{"compound": "cyclo-C(C)CHCHCHCH_ads at the Ru(0001) surface", "method": "RPBE//rev-vdW-DF2", "remark": "the same calculation in rev-vdW-DF2 missed its lab check", "formation energy (against CH4(g) and H2(g)) [eV]": 7.41}
{"compound": "beta-Si3N4", "system": "native N interstitial (N_i), charge 0, spin 1/2, about Cs symmetry, nucleus: N with 3 Si at 1.71 to 1.74 Å, 2.73 Å from the atom with the most spin, mean of 2 alike", "method": "DFT-HSE06", "isotropic ¹⁴N hyperfine coupling a [MHz]": 5.20, "axial ¹⁴N hyperfine coupling b (A∥ = a + 2b) [MHz]": 0.76, "quadrupole coupling eQVzz/h of ¹⁴N [MHz]": -2.17, "field-gradient asymmetry η": 0.28, "net spin on the atom (in its Voronoi cell) [electrons]": 0.013, "net s spin on the atom (in its PAW sphere) [electrons]": 0.002}
{"compound": "fluorinated ZrO2(001) (monoclinic), 7.5 bridging F nm⁻², after adsorption of 1.9 HF nm⁻²", "system": "removal of one surface atom as ZrF4(g), 1.07 nm² supercell", "method": "r²SCAN+rVV10", "remark": "not checked against measurements; an upper bound", "removal energy (at the easiest site found, with any ligands taken from the surface) [eV]": 5.12}
{"compound": "bare, unpassivated amorphous InGaZnO4", "system": "C atom (in C9H17N2Zr; bonded to 3 H and N; one of 4 alike) of reacted ZrCp(NMe2)3 (split into C9H17N2Zr (on O and Zn) and C2H6N (on Ga)), adsorption density 0.86 nm⁻²", "method": "r²SCAN on r²SCAN+rVV10 geometries", "remark": "one small patch, and a learned potential made the glass; other products may be lower", "Bader charge of C (ground state) [e]": 0.23, "Bader charge of C (with the core hole, counting its charge) [e]": -0.81, "adsorbate's gain of Bader electrons with the core hole (which overstates the charge transfer)": 0.16, "range of the initial-state C 1s shifts over the like atoms (highest less lowest) [eV]": 0.29}
{"compound": "AlN(0001) terminated by 75% Al-NH2 and 25% Al-NH3, following the surface step N-H(s) + MoOCl4 → N-MoOCl3(s) + HCl", "system": "H2 adsorbed, surface cell area 1.00 nm²", "method": "optB88-vdW//r²SCAN+rVV10", "remark": "not checked against measurements; the polar slab has an unscreened field; the precursor's own reaction is doubtful; the reference surface relaxed to a lower form", "molecular adsorption energy (negative if bound) [eV]": -0.09}
{"compound": "film of SiO2 on (110) Si0.75Ge0.25 fully strained to Si", "system": "O atom (bonded to 2 Si at 1.62 to 1.63 Å with an angle of 131°; 5.9 Å into the amorphous SiO2 from the interface) in a stack", "method": "r²SCAN ΔSCF on HSE06 geometries", "remark": "atoms' shifts narrowly missed their lab check; one small model of the interface", "core-level O 1s binding-energy shift (relative to the mean line inside the amorphous SiO2) [eV]": 0.06}
{"compound": "SrTiO3 (strontium titanium oxide)", "space_group": "Pm-3m", "system": "Pm-3m perovskite, shear plane (001), shear direction [100], all other stresses zero", "method": "HSE06 on r²SCAN geometries", "remark": "the same calculation in r2SCAN missed its lab check; in r2SCAN the structure is unstable, or nearly so, even before it's strained; earlier instabilities weren't tested", "ideal shear strength (estimated at r2SCAN's peak strain) [GPa]": 32.2}
{"compound": "gas-phase reaction SiH3(NSi2H6) + NH3 → SiH2(NH2)(NSi2H6) + H2", "system": "NSi2H6: disilylamido", "method": "PBE0-D3(BJ)", "remark": "not checked against measurements; the barrier from the reactants' complex may be much higher", "activation enthalpy at 298 K (one step, from separated reactants) [kJ/mol]": 122.9, "activation entropy at 298 K and 1 bar (one step, from separated reactants) [J/(mol K)]": -156}
{"compound": "clean alpha-Al2O3 (0001)", "system": "ordered monolayer of the amine C18H39N (R-NH2 → RNH2*, R = octadecyl)", "method": "r²SCAN+rVV10 on rev-vdW-DF2 geometries", "remark": "not checked against measurements; a small difference, which magnifies errors", "reaction energy per added molecule (on going from 2.56 to 3.41 per nm², negative if favourable) [eV]": -3.1, "reaction energy per added molecule (on going from 3.41 to 5.11 per nm², negative if favourable) [eV]": -2.1}
{"compound": "HfCo2Si2 (hafnium cobalt silicide)", "space_group": "I4/mmm", "method": "r²SCAN+SOC", "remark": "not checked against measurements", "Fermi surface area summed over both spins [Å⁻²]": 23.6, "mean Fermi velocity [×10⁵ m/s]": 5.23, "density of states at the Fermi level [states/(eV atom)]": 0.399}
{"compound": "threefold-coordinated Si with two O and one Si neighbours and an unpaired dangling bond, near the SiO2/Si(110) interface", "system": "1.4 Å into the amorphous SiO2 from interface 1, total charge 0, reaction: Si-H + HF → Si-F + H2", "method": "DFT-r2SCAN", "remark": "one path at one site in one model; the products have a lower arrangement; not checked against measurements", "reverse barrier [eV]": 2.06, "reaction energy (final less initial state) [eV]": -0.61}
{"compound": "the aqueous cleavage of the B-N bond of B(NH2)(OH)-NHB(NH2)2 (a cluster model of boron nitride) by OH⁻", "system": "3 further explicit waters, etchant at 1 mol/L, associative path", "method": "r²SCAN-D4/SMD//B3LYP-D4", "remark": "this method missed its lab check", "Gibbs energy of the reactant complex relative to the separated reactants (25 °C) [kJ/mol]": 17.2, "Gibbs energy of the first transition state relative to the separated reactants (B-O forms, 25 °C) [kJ/mol]": 78.5, "Gibbs energy of the first intermediate relative to the separated reactants (adduct, 25 °C) [kJ/mol]": 40.4, "Gibbs energy of the second transition state relative to the separated reactants (H transfer, 25 °C) [kJ/mol]": 51.9, "Gibbs energy of the second intermediate relative to the separated reactants (adduct, 25 °C) [kJ/mol]": 45.6, "Gibbs energy of the third transition state relative to the separated reactants (B-N breaks, 25 °C) [kJ/mol]": 47.3}
{"compound": "Si32P4O74 model of phosphosilicate glass with one phosphorus atom per eight silicon atoms", "system": "one HCl molecule, single-cell bottleneck in a ring containing 8 silicon and 8 oxygen atoms, center-to-nearest-atom distance 2.17 Å in the pristine glass, closest approach 2.29 Å between H and O", "method": "r²SCAN on r²SCAN+rVV10 geometries", "remark": "not checked against measurements; the glass is a bond-switching model; for the intact gas, which may also react with the glass", "barrier to permeation (highest point of the easiest path through the glass, relative to the free gas) [eV]": 1.39, "barrier to diffusion (highest point of the easiest path through the glass, relative to the lowest site) [eV]": 1.59}
{"compound": "reaction Co(Me-amd)* → Co(CH3NC(CH3)NCH2)* + H* on Al/Co-terminated CoAl(110)", "system": "Me-amd: N,N'-dimethylacetamidinate", "method": "rev-vdW-DF2", "remark": "this method puts whole depositions too far uphill; the program warned about an electronic state", "reaction energy (each species adsorbed separately) [eV]": -0.75}
{"compound": "wz-CoO(0001) with 5.7 bridging OH nm⁻², as a model of the native oxide on cobalt", "system": "reaction O-H* + HfCl4 → O-HfCl3* + HCl at a full inhibitor layer of aniline (bound by aniline + OH* → C6H6N* + H2O; 3.6 per nm²), less one molecule per cell,, surface cell area 1.40 nm²", "method": "HSE06-D3(BJ)//r²SCAN+rVV10", "remark": "not checked against measurements", "reaction energy (from the separated reactants to the separated products) [eV]": -1.79}
{"compound": "CH2CHCHCH2O* dissociation to CH2CHCHCH2* + O* at the (211) surface of iridium", "method": "harmonic transition-state theory on RPBE//rev-vdW-DF2", "log10 of the forward rate constant in s⁻¹ (200 °C)": 2.5, "log10 of the forward rate constant in s⁻¹ (300 °C)": 4.5, "log10 of the forward rate constant in s⁻¹ (400 °C)": 5.9, "log10 of the backward rate constant in s⁻¹ (300 °C, per site at unit coverages)": -3.2}
{"compound": "amorphous gallium zinc oxide with an atomic Ga:Zn ratio of 1:5", "system": "O atom (bonded to 4 Zn; 2.85 Å from the defect) at interstitial H (charge +1; as a hydroxyl; nearest metals Ga at 2.3 Å, Zn at 2.6 Å, Ga at 2.7 Å, Zn at 2.9 Å and Zn at 3.1 Å)", "method": "HSE06 on r²SCAN geometries", "remark": "such values missed their lab check; a learned potential made the glass; the sign means little, as η is near 1", "quadrupole coupling C_Q of ¹⁷O [MHz]": 1.85}
{"compound": "amorphous In-Ga-Zn oxide (In:Ga:Zn = 1:3:6)", "system": "O atom (bonded to 1 In and 3 Zn; 3.42 Å from the defect) at an O vacancy (charge 0; the missing O was bonded to 1 In, 1 Ga and 2 Zn; nearest metals Ga at 1.7 Å, Zn at 1.7 Å, Zn at 1.9 Å, In at 2.8 Å and Ga at 3.5 Å)", "method": "HSE06 on r²SCAN geometries", "remark": "such values missed their lab check; a learned potential made the glass", "quadrupole coupling C_Q of ¹⁷O [MHz]": 3.82}
{"compound": "CH3C(O)CHC(O)O* dissociation to CH3C(O)CHCO* + O* at the (111) surface of copper", "method": "harmonic transition-state theory on rev-vdW-DF2", "remark": "this method missed its lab check on barriers", "log10 of the forward rate constant in s⁻¹ (200 °C)": 1.1, "log10 of the forward rate constant in s⁻¹ (300 °C)": 3.3, "log10 of the forward rate constant in s⁻¹ (400 °C)": 4.9, "log10 of the backward rate constant in s⁻¹ (300 °C, per site at unit coverages)": 10.5}
{"compound": "charge-compensated Sm-doped HfO2, space group Pbcn (No. 60), 6.25% cation-site doping, 1.56% of O sites vacant", "system": "fully relaxed, single Hf30Sm2O63 SQS", "method": "r²SCAN+rVV10", "effective coordination number of Sm": 6.4, "mean bond length of Sm [Å]": 2.344, "effective coordination number of Hf": 5.7, "mean bond length of Hf [Å]": 2.078, "effective coordination number of O": 2.9, "mean bond length of O [Å]": 2.085}
{"compound": "(2×1)-reconstructed Si(100) surface with each dimer atom capped by a single H", "system": "band of the rock of CH2 bonded to C and Si (mixed with the rock of CH2 bonded to two C; one mode per cell) at the reacting site after the step Si-H* + Si(nPr)Cl3 → Si-Si(nPr)Cl2* + HCl, 1.2 nm² surface cell", "method": "DFT-PBEsol", "remark": "not checked against measurements; the product may have lower forms; rough, from few k-points", "infrared intensity (per cell, summed over both in-plane directions) [km/mol]": 9.6}
{"compound": "wurtzite ZnO", "space_group": "P63mc", "system": "Li substituting for Zn (Li_Zn), q = -1, defect density 1×10²⁰ cm⁻³, without phonon-carrier scattering", "method": "r²SCAN + T-matrix and Boltzmann transport", "remark": "this method missed its lab check on dopants that give free carriers; the defect's scattering is probably a little low; the longest shear waves are probably too slow", "mean phonon-defect scattering rate (0.5 THz) [ns⁻¹]": 0.016, "mean phonon-defect scattering rate (1 THz) [ns⁻¹]": 0.25}
{"compound": "non-crystalline In–Ga–Zn oxide with [In]:[Ga]:[Zn] = 2:1:1", "system": "O atom (neighbours Ga at 1.88 Å (which has 2 O), Zn at 2.04 Å (4 O), Zn at 2.19 Å (5 O), In at 2.29 Å (6 O); 3.13 Å from the defect) at an O vacancy holding one H (charge 0; as H on metal; the missing O was bonded to 1 In, 1 Ga and 1 Zn; nearest metals Zn at 2.0 Å, Ga at 2.2 Å, In at 2.2 Å, Ga at 3.0 Å and Zn at 3.5 Å)", "method": "HSE06 on r²SCAN geometries", "remark": "a learned potential made the glass; the structure isn't a minimum in HSE06; it may ionize in a larger cell; this form is never the stable one in HSE06", "net s spin on the atom (in its PAW sphere) [electrons]": 0.009, "net p spin on the atom (in its PAW sphere) [electrons]": 0.092}
{"compound": "antimony–thallium neutral-atom pair in isolation", "system": "lowest electronic state found, relative to the separated-atom limit", "method": "scalar-relativistic MP2", "remark": "not checked against measurements", "interaction energy (0.9 Å apart) [eV]": 563.2, "interaction energy (1 Å apart) [eV]": 357.5, "interaction energy (1.1 Å apart) [eV]": 227.6}
{"compound": "amorphous indium zinc oxide with an atomic In:Zn ratio of 1:3", "system": "O atom (bonded to 4 Zn; 3.68 Å from the defect) at an O vacancy holding two H (charge +2; as one H on metal and a hydroxyl; the missing O was bonded to 2 In and 2 Zn; nearest metals Zn at 1.8 Å, Zn at 2.3 Å, In at 2.5 Å, In at 2.6 Å and Zn at 2.8 Å)", "method": "DFT-r2SCAN", "remark": "such values missed their lab check; a learned potential made the glass", "quadrupole coupling C_Q of ¹⁷O [MHz]": 1.59, "field-gradient asymmetry η": 0.34}
{"compound": "gaseous Hf(OMe)4(NCMe)", "system": "name: (acetonitrile)tetramethoxohafnium", "method": "binary-encounter-Bethe (BEB) theory on Hartree-Fock orbitals with an ωB97M-V threshold", "remark": "not checked against measurements; Hartree-Fock's electronic state may differ from DFT's", "total electron-impact ionization cross section at 10 eV [Å²]": 0.230, "total electron-impact ionization cross section at 12 eV [Å²]": 1.01, "total electron-impact ionization cross section at 15 eV [Å²]": 3.15, "total electron-impact ionization cross section at 20 eV [Å²]": 8.43, "total electron-impact ionization cross section at 30 eV [Å²]": 17.2, "total electron-impact ionization cross section at 50 eV [Å²]": 25.2}
{"compound": "the aqueous cleavage of the B-N bond of B(OH)2-NHSiH3 (a cluster model of SiBN) by F⁻", "system": "3 further explicit waters, etchant at 1 mol/L, associative path", "method": "PBE0-D3(BJ)/SMD//B3LYP-D4", "remark": "this method missed its lab check; the change with temperature is unreliable", "log10 of the Eyring rate per bond in s⁻¹ (80 °C, 1 mol/L of etchant)": 1.2}
{"compound": "oxidation of the Ge–H bond in the Ge cluster model Ge(GeH3)2F-H by H2O2 in aqueous solution", "system": "microsolvated by 3 additional H2O, c(etchant) = 1 mol/L, oxidation in multiple steps", "method": "r²SCAN-D4/SMD//B3LYP-D4", "remark": "this method missed its lab check; the change with temperature is unreliable; ωB97M-V's barriers for Ge and SiGe are far above those from measured etch rates", "log10 of the Eyring rate per bond in s⁻¹ (80 °C, 1 mol/L of etchant)": -4.0}
{"compound": "4H-SiC", "system": "Cl–F defect pair (Cl_C–F_i), minimum-energy configuration at every charge state", "method": "DFT-HSE06", "remark": "not checked against measurements", "relaxation volume (charge +1, Fermi level at the valence band top) [Å³]": 18.9, "relaxation volume (charge +1, Fermi level at the conduction band bottom) [Å³]": 19.3, "slope of the formation energy with tensile biaxial strain in the (001) plane (charge +1, Fermi level at the valence band top) [meV/%]": -504, "slope of the formation energy with tensile strain under uniaxial stress along [100] (charge +1, Fermi level at the valence band top, minimum over orientations) [meV/%]": -223, "slope of the formation energy with tensile strain under uniaxial stress along [100] (charge +1, Fermi level at the valence band top, maximum over orientations) [meV/%]": -177}
{"compound": "amorphous indium zinc oxide with an atomic In:Zn ratio of 1:5", "system": "In atom (bonded to 6 O at 2.16 to 2.52 Å), defect-free, melt-quenched sample 1", "method": "LAK on r²SCAN geometries", "remark": "such values missed their lab check, which had only other elements; a learned potential made the glass", "quadrupole coupling C_Q of ¹¹⁵In [MHz]": 209}
{"compound": "fluorosilicate glass (SiOF) with 7% F (modelled as Si36F8O68)", "system": "reaction Si-F + HCl → Si-Cl + HF of one molecule with one Si-F bond, at one 1.58 Å bond picked as typical, with the attacked Si bonded to F at 1.58, O at 1.60, O at 1.60 and O at 1.63 Å, and the leaving F to 1 Si", "method": "rev-vdW-DF2 on r²SCAN+rVV10 geometries", "remark": "barely checked against measurements; the glass is a bond-switching model; probably about 0.2 eV too low, to judge by coupled cluster on molecules", "transition-state energy (relative to the free gas and the empty glass) [eV]": 1.50, "activation barrier (from the molecule's lowest state beside the bond) [eV]": 1.69}
{"compound": "CHCHCCH* → CHCHCC* + H* on Co/Si-terminated CoSi2(110)", "method": "r²SCAN+rVV10//rev-vdW-DF2", "remark": "not checked against measurements", "reaction energy (each species adsorbed separately) [eV]": 0.87}